When As1 Ga2 Se1 (P4/mmm, No. 123) is calculated with r2SCAN+rVV10, the net magnetic moment μ is 0.00 Bohr magnetons per atom. When Gd7LuNb8O32 (C2) is calculated with r²SCAN (remark: the magnetic order is undecided), the net magnetic moment μ is 0.15 Bohr magnetons per atom. We ran HSE on Al1 Au1 Mg2 S4 (I-42m, No. 121) and found that its net magnetic moment μ is 0.00 Bohr magnetons per atom. We ran r2SCAN+rVV10 on Ho1 Na1 O2 (C2/c, No. 15) (remark: 4f moments left out) and found that its net magnetic moment μ is 0.00 Bohr magnetons per atom. We ran LDA on In16 S48 Sc15 V1 (P1, No. 1) (remark: the magnetic order is undecided) and found that its net magnetic moment μ is 0.03 Bohr magnetons per atom. We ran r2SCAN+rVV10 on B1 Cs1 K2 S3 (Pmmn, No. 59) and found that its net magnetic moment μ is 0.00 Bohr magnetons per atom. When In1 Pt1 Sc1 (P-62m, No. 189) is calculated with r2SCAN+rVV10, the net magnetic moment μ is 0.00 Bohr magnetons per atom. We ran r2SCAN+rVV10 on Nb3 Te8 V1 (P-6m2, No. 187) (remark: the magnetic order is undecided) and found that its net magnetic moment μ is 0.31 Bohr magnetons per atom. We ran r2SCAN+rVV10 on PbCl2-type BaBrCl (Pnma, No. 62) and found that its net magnetic moment μ is 0.00 Bohr magnetons per atom. When Cu1 Pd7 (Fm-3m, No. 225) is calculated with r²SCAN (remark: the magnetic order is undecided), the net magnetic moment μ is 0.22 Bohr magnetons per atom. When Ni5RhIn3Ge3 (Pmm2) is calculated with r²SCAN (remark: the magnetic order is undecided), the net magnetic moment μ is 0.06 Bohr magnetons per atom. We ran r²SCAN on Rh48 W15 Y1 (Fmm2, No. 42) and found that its net magnetic moment μ is 0.00 Bohr magnetons per atom. When spinel MgSc2Se4 (Fd-3m) is calculated with r²SCAN, the net magnetic moment μ is 0.00 Bohr magnetons per atom. We ran HSEsol on Cd1 Pb7 Sn24 Te32 (R3m, No. 160) and found that its net magnetic moment μ is 0.00 Bohr magnetons per atom. We ran r²SCAN on Sr3LaNb3O12 (R3) and found that its net magnetic moment μ is 0.00 Bohr magnetons per atom. We ran GGA-PBEsol on Sb4 Zr5 (P6₃/mcm, No. 193) and found that its net magnetic moment μ is 0.00 Bohr magnetons per atom. When Cu3 Pt2 Tb1 (P6/mmm, No. 191) is calculated with r²SCAN (remark: 4f moments left out), the net magnetic moment μ is 0.00 Bohr magnetons per atom. We ran r2SCANh on Ga24 Ge5 O48 Ti1 (P2/m, No. 10) and found that its net magnetic moment μ is 0.00 Bohr magnetons per atom. When Br24 Cs16 Hg7 I8 Sn1 (Cm, No. 8) is calculated with HSEsol, the net magnetic moment μ is 0.00 Bohr magnetons per atom. When B1 Re2 Ta1 (Cmcm, No. 63) is calculated with r²SCAN, the net magnetic moment μ is 0.00 Bohr magnetons per atom. We ran r²SCAN on B1 ThSb and found that its net magnetic moment μ is 0.00 Bohr magnetons per atom. When Al8 Ga3 P12 Y1 (P1, No. 1) is calculated with B3LYP, the net magnetic moment μ is 0.00 Bohr magnetons per atom. When N2 Tl1 Y3 (P6₃/mmc, No. 194) is calculated with HSE, the net magnetic moment μ is 0.00 Bohr magnetons per atom. When Al8 C7 Zr1 (R-3m, No. 166) is calculated with r²SCAN, the net magnetic moment μ is 0.00 Bohr magnetons per atom. We ran r2SCAN+rVV10 on S3 Sr1 Te1 (Pna2₁, No. 33) and found that its net magnetic moment μ is 0.00 Bohr magnetons per atom. When K1 P1 Sr1 (Pnma, No. 62) is calculated with r²SCAN, the net magnetic moment μ is 0.00 Bohr magnetons per atom. We ran r2SCAN+rVV10 on Ge1 Pb1 S2 (P2₁/m, No. 11) and found that its net magnetic moment μ is 0.00 Bohr magnetons per atom. When ZrTa3C4 (I4/mmm) is calculated with r²SCAN, the net magnetic moment μ is 0.00 Bohr magnetons per atom. When Sr3RhSn3 (C2/m) is calculated with r²SCAN, the net magnetic moment μ is 0.00 Bohr magnetons per atom. When Cu4 P3 Sr1 (P4/mmm, No. 123) is calculated with r²SCAN, the net magnetic moment μ is 0.00 Bohr magnetons per atom. We ran r²SCAN on Al2 Fe3 (Fdd2, No. 43) and found that its net magnetic moment μ is 1.46 Bohr magnetons per atom. We ran r²SCAN on B8 F32 Ga7 Lu1 (I-42m, No. 121) and found that its net magnetic moment μ is 0.00 Bohr magnetons per atom.